Computed values

Na3Ni2O4I (P21/m, monoclinic)
functional: r2SCAN meta-GGA
remark: the magnetic order is undecided
magnetization M: 0.20 μB per atom

NbCoCuAl4 (P4/mmm)
functional: r2SCAN meta-GGA
magnetization M: 0.00 μB per atom

scandium(III) nitride (Cmcm, orthorhombic)
functional: DFT (PBE)
magnetization M: 0.00 μB per atom

Rb4Li2Y3H11 (I4mm, tetragonal)
functional: DFT (PBE)
magnetization M: 0.00 μB per atom

Ba3Ca3SnBi2 (P-62m)
functional: r2SCAN+rVV10
magnetization M: 0.22 μB per atom

Rb2LiGdCl6 (Fm-3m, cubic)
functional: r2SCAN+rVV10
remark: the magnetic order is undecided
magnetization M: 0.70 μB per atom

KCuSb2Se4 (Cmcm, orthorhombic)
functional: r2SCAN+rVV10
magnetization M: 0.00 μB per atom

KTl2GaF6 (C2/m)
functional: r2SCAN+rVV10
magnetization M: 0.00 μB per atom

NbFe6Ge6 (P6/mmm)
functional: DFT (PBE)
magnetization M: 0.00 μB per atom

Y3Mg2Cu3Tl (Amm2, orthorhombic)
functional: r2SCAN meta-GGA
magnetization M: 0.00 μB per atom

Si5P4 (I-4, tetragonal)
functional: r2SCAN meta-GGA
magnetization M: 0.00 μB per atom

Ca4MgHgP4 (Cm)
functional: HSE06 hybrid DFT
magnetization M: 0.00 μB per atom